Relaxed structures from a DFT study of Te on P's site at the In core of the 90° Shockley partial in InP (F-43m)

They can include metastable forms and reference structures, such as a clean host or a free molecule. Learned potentials proposed many of the starting structures, and made any amorphous part.

The defect in the dipole's cell (In288P287Te, charge -1), relaxed in r2SCAN:
576
Lattice="20.4103 -20.5032 0.021 22.9027 20.5032 -0.0398 0 0 16.707" pbc="T T T"
P 21.231 -17.514 0.046
In 23.618 -16.644 0.038
P 16.282 -14.089 0.034
P 23.517 -14.088 0.017
In 18.699 -13.239 0.026
P 18.675 -10.675 0.014
In 13.845 -9.81 0.015
In 21.089 -9.822 0.005
In 8.932 -6.386 0.042
In 16.339 -6.402 0.003
P 37.685 -3.916 0.012
P 16.508 -3.848 0.012
In 18.947 -2.981 -0.003
P 39.772 -0.447 0.003
P 36.89 2.935 0.034
In 39.297 3.85 0.015
P 31.886 6.349 0.027
P 24.598 6.424 -0.016
P 17.442 6.451 -0.012
In 34.311 7.231 0.014
In 19.832 7.293 -0.015
In 27.021 7.259 -0.011
P 19.831 9.842 -0.002
P 27.047 9.823 -0.004
In 15.042 10.642 0.009
In 22.229 10.689 -0.005
In 29.468 10.665 0.009
P 22.174 13.243 0.004
P 29.429 13.235 0.005
In 17.387 14.046 -0.003
In 24.575 14.092 0.002
P 24.425 16.645 0.01
In 19.631 17.499 0.002
P 11.423 -10.684 0.051
P 8.852 -3.822 0.074
In 3.912 -2.985 0.067
P 3.569 -0.441 0.12
In 1.159 0.44 0.086
In 8.191 0.444 0.074
In 31.886 3.761 0.065
P 15.002 13.184 0.052
In 33.198 -3.081 0.22
In 14.557 0.6 0.19
P 33.941 -0.615 0.836
In 12.071 0.601 1.464
P 35.966 -0.615 1.814
P 12.753 -3.72 1.932
P 29.995 -0.497 1.915
In 12.671 -6.301 2.041
P 27.218 -3.866 2.039
In 29.618 -3.041 2.04
P 22.943 -0.425 2.038
In 25.386 0.446 1.956
P 11.432 3.039 2.014
P 25.711 2.993 2.039
In 28.171 3.814 2.04
In 6.756 3.909 2.05
In 13.794 3.947 2.041
In 9.069 7.284 2.026
P 17.629 -17.507 2.136
In 20.033 -16.648 2.131
P 19.913 -14.092 2.112
P 27.085 -14.052 2.071
In 15.025 -13.277 2.121
In 22.316 -13.238 2.103
P 15.035 -10.691 2.11
P 22.284 -10.682 2.09
P 29.448 -10.682 2.066
In 31.86 -9.9 2.071
In 10.213 -9.773 2.132
In 17.462 -9.831 2.105
In 24.684 -9.821 2.081
P 31.841 -7.369 2.066
P 17.516 -7.262 2.105
P 24.717 -7.267 2.072
P 10.23 -7.181 2.118
In 19.943 -6.406 2.089
In 27.119 -6.422 2.063
P 5.217 -3.821 2.138
P 20.102 -3.846 2.093
In 36.504 -3.124 2.116
In 22.525 -2.965 2.06
In 15.285 -2.922 2.06
P 15.911 -0.438 2.113
In 18.284 0.435 2.099
In 40.846 0.445 2.116
P 4.399 2.981 2.096
P 18.511 2.991 2.072
In 35.543 3.698 2.102
In 20.904 3.864 2.071
P 35.507 6.305 2.091
P 21.002 6.421 2.078
P 28.244 6.387 2.068
P 13.845 6.477 2.07
In 30.678 7.232 2.116
In 16.249 7.271 2.078
In 23.407 7.28 2.078
P 16.242 9.812 2.094
P 23.432 9.839 2.087
P 30.703 9.818 2.097
In 18.628 10.678 2.091
In 25.843 10.69 2.089
P 18.569 13.227 2.104
P 25.804 13.253 2.093
In 20.955 14.089 2.093
In 28.216 14.121 2.101
P 20.813 16.641 2.101
In 23.193 17.511 2.094
P 22.847 20.059 2.096
In 34.224 -6.544 2.19
In 7.637 -2.915 2.195
In 4.8 0.439 2.179
P 33.023 2.878 2.21
P 34.159 -4.015 2.341
P 7.252 -0.375 2.28
In 32.31 0.399 2.518
P 12.328 -0.417 3.856
In 28.816 0.416 3.977
P 30.621 -4.089 4.108
P 23.678 -3.852 4.143
In 26.081 -2.988 4.122
In 11.653 -2.879 4.096
P 26.428 -0.442 4.094
P 39.557 -0.437 4.121
In 37.065 0.402 4.118
P 29.353 2.938 4.149
P 14.931 2.978 4.114
In 10.274 3.94 4.115
In 24.515 3.852 4.138
P 10.261 6.478 4.114
P 21.229 -17.519 4.216
In 23.624 -16.66 4.206
P 16.272 -14.111 4.203
P 23.504 -14.107 4.19
In 18.689 -13.255 4.197
In 25.895 -13.248 4.176
P 11.42 -10.685 4.208
P 18.674 -10.693 4.186
P 25.847 -10.7 4.17
In 28.246 -9.876 4.158
In 13.832 -9.774 4.187
In 21.086 -9.835 4.178
P 21.134 -7.277 4.169
P 28.236 -7.339 4.154
P 13.858 -7.184 4.161
In 30.652 -6.605 4.159
In 16.311 -6.367 4.186
In 23.54 -6.407 4.158
In 9.027 -6.249 4.21
P 37.654 -3.88 4.245
P 16.432 -3.803 4.187
P 9.076 -3.64 4.22
In 3.918 -2.99 4.211
In 18.902 -2.961 4.169
P 3.533 -0.447 4.204
P 19.367 -0.431 4.223
In 1.119 0.431 4.204
In 14.725 0.409 4.189
In 21.799 0.44 4.16
P 22.092 2.992 4.15
P 36.845 2.959 4.177
P 7.883 3.106 4.152
In 17.319 3.842 4.153
In 39.276 3.826 4.169
P 17.408 6.399 4.169
P 24.619 6.416 4.156
P 31.874 6.358 4.224
In 34.31 7.223 4.182
In 12.658 7.289 4.157
In 19.802 7.266 4.167
In 27.042 7.267 4.159
P 12.64 9.822 4.156
P 19.816 9.822 4.18
P 27.079 9.84 4.168
In 15.049 10.616 4.192
In 22.214 10.682 4.175
In 29.5 10.72 4.181
P 15.016 13.145 4.237
P 22.158 13.238 4.183
P 29.508 13.306 4.174
In 17.372 14.074 4.198
In 24.558 14.092 4.176
P 24.422 16.647 4.177
In 19.595 17.525 4.175
In 31.845 3.777 4.287
In 32.917 -3.148 4.409
In 8.37 0.594 4.402
P 32.2 -0.658 4.924
In 10.857 0.595 5.654
P 30.163 -0.669 5.855
P 29.443 -10.69 6.248
In 27.095 -6.46 6.244
P 20.113 -3.852 6.237
P 27.156 -3.909 6.221
In 29.556 -3.16 6.181
In 22.536 -2.977 6.237
P 36.05 -0.455 6.25
P 22.956 -0.439 6.242
In 40.767 0.424 6.235
In 25.367 0.451 6.224
P 11.444 3.04 6.178
P 18.491 2.984 6.244
P 25.698 2.997 6.235
In 20.899 3.847 6.236
In 28.146 3.835 6.226
In 13.832 3.867 6.216
P 13.839 6.419 6.23
P 21 6.408 6.249
In 9.066 7.273 6.213
In 23.407 7.265 6.243
In 28.204 14.099 6.247
P 22.822 20.075 6.237
P 17.591 -17.519 6.303
In 20.002 -16.668 6.297
P 19.895 -14.108 6.289
P 27.08 -14.065 6.275
In 22.3 -13.255 6.278
In 15.064 -13.239 6.294
P 15.051 -10.665 6.268
P 22.268 -10.697 6.27
In 31.849 -9.885 6.269
In 10.219 -9.786 6.296
In 17.476 -9.824 6.272
In 24.667 -9.836 6.256
P 31.827 -7.356 6.272
P 17.529 -7.262 6.256
P 24.691 -7.285 6.251
P 10.233 -7.191 6.292
In 34.219 -6.529 6.333
In 19.953 -6.407 6.256
In 12.671 -6.304 6.274
P 5.194 -3.849 6.282
P 12.745 -3.716 6.279
In 36.433 -2.989 6.32
In 7.601 -2.921 6.251
In 15.256 -2.908 6.297
P 6.993 -0.434 6.326
In 4.624 0.428 6.316
In 18.135 0.439 6.296
P 4.385 2.984 6.278
In 35.628 3.813 6.304
In 6.754 3.895 6.261
P 28.239 6.401 6.254
P 35.554 6.386 6.268
In 30.673 7.248 6.304
In 16.232 7.261 6.26
P 16.234 9.805 6.286
P 23.43 9.825 6.255
P 30.702 9.829 6.274
In 18.619 10.683 6.267
In 25.841 10.674 6.254
P 18.56 13.233 6.288
P 25.795 13.235 6.256
In 20.944 14.107 6.266
P 20.798 16.66 6.266
In 23.18 17.526 6.253
P 34.14 -4.01 6.42
P 15.673 -0.374 6.407
P 33.191 2.964 6.361
In 33.628 0.45 6.693
P 10.574 -0.425 8.035
In 29.181 0.393 8.138
P 26.657 -0.443 8.224
P 25.853 -10.674 8.347
In 28.256 -9.851 8.336
P 28.255 -7.311 8.336
P 13.898 -7.239 8.332
In 23.542 -6.401 8.343
P 30.652 -3.967 8.314
P 16.518 -3.851 8.319
P 8.855 -3.823 8.344
P 23.69 -3.842 8.331
In 18.958 -2.983 8.333
In 26.102 -2.964 8.316
In 11.272 -2.881 8.258
P 19.377 -0.448 8.331
In 21.783 0.444 8.313
P 29.41 2.948 8.281
P 7.941 3.004 8.328
P 22.08 2.993 8.327
P 15.014 3.117 8.328
In 10.305 3.909 8.274
In 17.39 3.914 8.337
In 24.502 3.859 8.322
P 10.259 6.449 8.296
P 24.603 6.416 8.337
P 17.443 6.454 8.346
In 12.661 7.262 8.316
In 19.833 7.297 8.337
In 27.028 7.251 8.345
P 12.647 9.797 8.324
P 19.832 9.846 8.35
P 27.051 9.816 8.349
In 22.228 10.697 8.342
P 29.432 13.231 8.344
P 22.169 13.25 8.347
In 24.569 14.099 8.341
P 24.421 16.653 8.331
P 21.212 -17.523 8.384
In 23.601 -16.657 8.375
P 16.274 -14.104 8.386
P 23.502 -14.102 8.365
In 18.688 -13.248 8.38
In 25.885 -13.216 8.351
P 11.427 -10.7 8.379
P 18.67 -10.683 8.367
In 13.846 -9.816 8.365
In 21.083 -9.828 8.359
P 21.131 -7.266 8.351
In 30.654 -6.497 8.352
In 8.935 -6.387 8.37
In 16.341 -6.405 8.35
P 37.621 -3.854 8.41
In 3.911 -2.981 8.354
P 3.532 -0.44 8.432
P 39.666 -0.435 8.352
In 37.188 0.339 8.437
In 1.105 0.427 8.377
In 8.19 0.442 8.378
P 36.86 2.925 8.376
In 31.894 3.753 8.441
In 39.262 3.827 8.364
P 31.889 6.343 8.386
In 34.321 7.209 8.372
In 15.036 10.656 8.371
In 29.471 10.661 8.365
P 14.983 13.196 8.421
In 17.348 14.106 8.368
In 19.58 17.524 8.357
In 32.999 -3.066 8.493
In 14.575 0.605 8.535
P 33.659 -0.708 8.873
In 12.085 0.623 9.782
P 12.823 -3.732 10.232
In 7.489 -2.842 10.29
P 29.988 -0.512 10.348
In 25.413 0.433 10.313
P 27.087 -14.062 10.424
P 22.279 -10.687 10.445
P 29.452 -10.68 10.42
In 31.864 -9.884 10.428
In 24.678 -9.826 10.439
P 31.851 -7.355 10.422
P 24.706 -7.274 10.432
P 10.252 -7.22 10.433
In 19.946 -6.404 10.442
In 27.107 -6.43 10.423
In 12.695 -6.316 10.396
P 27.197 -3.878 10.411
P 20.105 -3.844 10.44
In 22.532 -2.966 10.417
In 29.594 -3.044 10.408
In 15.354 -2.924 10.382
P 22.959 -0.427 10.392
In 18.301 0.438 10.445
In 40.855 0.431 10.429
P 4.387 2.994 10.44
P 11.435 3.048 10.365
P 18.518 2.993 10.424
P 25.72 2.983 10.395
In 28.185 3.795 10.396
In 6.756 3.897 10.397
In 20.911 3.864 10.42
In 13.797 3.957 10.391
P 21.005 6.42 10.426
P 28.249 6.372 10.422
P 13.845 6.486 10.424
In 9.069 7.285 10.38
In 16.248 7.283 10.433
In 23.408 7.28 10.425
P 23.429 9.839 10.432
In 18.625 10.692 10.437
In 25.838 10.688 10.432
P 18.566 13.238 10.441
P 25.798 13.252 10.436
In 20.952 14.1 10.436
In 28.211 14.104 10.424
P 20.817 16.647 10.428
In 23.196 17.514 10.423
P 22.863 20.061 10.423
P 17.615 -17.515 10.482
In 20.016 -16.657 10.475
P 19.91 -14.098 10.463
In 15.023 -13.287 10.476
In 22.311 -13.244 10.454
P 15.037 -10.697 10.46
In 10.225 -9.817 10.465
In 17.461 -9.831 10.458
P 17.518 -7.261 10.455
In 34.216 -6.44 10.542
P 5.151 -3.837 10.464
In 36.473 -2.877 10.503
P 15.928 -0.43 10.46
P 36.026 -0.397 10.548
In 4.758 0.455 10.493
In 35.575 3.647 10.492
P 35.515 6.278 10.452
In 30.688 7.207 10.482
P 16.24 9.824 10.452
P 30.706 9.799 10.453
P 34.145 -3.914 10.624
P 7.221 -0.334 10.594
P 33.055 2.831 10.56
In 32.4 0.309 10.778
P 12.369 -0.329 12.206
In 12.03 -2.806 12.443
In 28.82 0.417 12.374
In 37.41 0.412 12.444
P 23.507 -14.1 12.542
In 25.902 -13.249 12.528
P 18.681 -10.679 12.541
P 25.855 -10.699 12.524
In 28.253 -9.869 12.51
In 13.835 -9.789 12.538
In 21.093 -9.826 12.534
P 21.137 -7.269 12.527
P 28.247 -7.332 12.509
P 13.871 -7.195 12.514
In 30.661 -6.582 12.509
In 16.324 -6.367 12.539
In 23.542 -6.401 12.518
P 30.646 -4.068 12.473
P 37.69 -3.868 12.539
P 16.445 -3.801 12.541
P 23.679 -3.847 12.51
In 18.915 -2.961 12.522
In 26.086 -2.988 12.498
P 26.429 -0.443 12.473
In 1.13 0.436 12.538
In 14.774 0.446 12.541
In 21.8 0.441 12.505
P 29.364 2.937 12.516
P 14.945 3.005 12.466
P 22.092 2.992 12.502
P 7.88 3.084 12.503
In 24.515 3.849 12.485
In 10.267 3.938 12.466
In 17.334 3.856 12.504
In 39.302 3.854 12.535
P 17.414 6.409 12.519
P 24.613 6.413 12.505
P 10.26 6.477 12.468
In 34.317 7.206 12.529
In 12.657 7.297 12.513
In 19.808 7.27 12.514
In 27.035 7.257 12.504
P 12.643 9.832 12.513
P 19.821 9.823 12.52
P 27.061 9.828 12.517
In 15.045 10.652 12.541
In 22.216 10.685 12.521
In 29.482 10.679 12.531
P 22.163 13.24 12.524
P 29.463 13.269 12.524
In 17.382 14.095 12.535
In 24.561 14.094 12.523
P 24.419 16.649 12.518
In 19.643 17.52 12.533
P 21.222 -17.516 12.564
In 23.615 -16.653 12.555
P 16.295 -14.087 12.56
In 18.706 -13.239 12.551
P 11.422 -10.699 12.562
In 9.023 -6.515 12.559
Te 9.103 -3.603 12.58
In 3.902 -2.967 12.557
P 3.548 -0.429 12.551
P 19.369 -0.429 12.574
P 39.83 -0.436 12.579
P 36.908 2.963 12.579
In 31.882 3.71 12.642
P 31.888 6.313 12.586
P 15.016 13.187 12.575
In 32.947 -3.107 12.73
In 8.379 0.566 12.741
P 32.286 -0.621 13.364
In 10.858 0.588 14.028
P 30.218 -0.634 14.246
In 29.608 -3.119 14.545
P 36.241 -0.464 14.541
P 11.436 3.039 14.53
P 19.913 -14.091 14.644
P 27.088 -14.068 14.628
In 15.073 -13.23 14.644
In 22.317 -13.241 14.634
P 15.054 -10.657 14.627
P 22.282 -10.683 14.624
P 29.454 -10.677 14.602
In 31.858 -9.862 14.624
In 17.479 -9.817 14.627
In 24.681 -9.823 14.609
P 17.529 -7.256 14.615
P 24.71 -7.27 14.606
P 31.85 -7.327 14.623
In 19.954 -6.403 14.614
In 27.116 -6.442 14.599
In 12.693 -6.317 14.623
P 27.205 -3.891 14.588
P 20.103 -3.848 14.603
In 22.526 -2.973 14.597
In 36.527 -3.012 14.626
P 22.934 -0.435 14.6
In 25.337 0.462 14.573
In 40.957 0.455 14.645
P 4.377 3 14.633
P 18.494 2.987 14.597
P 25.692 3.005 14.588
In 20.9 3.85 14.587
In 6.758 3.886 14.616
In 13.829 3.865 14.572
In 28.139 3.851 14.568
P 13.838 6.418 14.582
P 20.999 6.41 14.6
P 28.233 6.413 14.604
P 35.56 6.403 14.633
In 30.674 7.236 14.643
In 9.071 7.282 14.568
In 16.231 7.263 14.608
In 23.404 7.267 14.593
P 16.236 9.809 14.625
P 23.424 9.826 14.607
P 30.7 9.82 14.627
In 18.627 10.669 14.611
In 25.834 10.671 14.608
P 18.581 13.216 14.613
P 25.787 13.233 14.609
In 20.965 14.091 14.621
In 28.199 14.081 14.625
P 20.839 16.641 14.622
In 23.217 17.519 14.621
P 22.958 20.074 14.637
P 17.626 -17.505 14.673
In 20.029 -16.649 14.661
In 10.226 -9.817 14.662
P 10.251 -7.22 14.681
In 34.241 -6.492 14.684
P 5.118 -3.867 14.656
P 12.803 -3.724 14.679
In 15.314 -2.904 14.677
P 6.981 -0.376 14.706
In 4.599 0.449 14.687
In 18.142 0.443 14.652
In 35.672 3.836 14.653
P 34.197 -3.953 14.763
P 15.681 -0.365 14.766
P 33.247 2.92 14.751
In 7.434 -2.853 14.876
In 33.91 0.429 15.066
P 10.569 -0.43 16.395
In 29.119 0.432 16.454
In 11.27 -2.885 16.632
P 26.624 -0.429 16.573
In 37.368 0.389 16.62
P 29.397 2.974 16.63
In 10.305 3.906 16.633
P 10.261 6.448 16.65
In 25.9 -13.198 16.701
P 25.877 -10.651 16.698
In 28.282 -9.816 16.687
P 21.136 -7.261 16.706
P 28.306 -7.265 16.689
P 13.895 -7.235 16.697
In 23.547 -6.396 16.694
In 30.709 -6.428 16.701
P 30.789 -3.868 16.673
P 23.693 -3.837 16.683
In 26.102 -2.957 16.66
P 19.366 -0.447 16.693
In 21.766 0.451 16.67
P 7.94 3.005 16.692
P 22.074 2.998 16.683
P 15.009 3.11 16.682
In 17.384 3.91 16.69
In 24.494 3.868 16.673
In 12.662 7.259 16.669
P 12.65 9.795 16.674
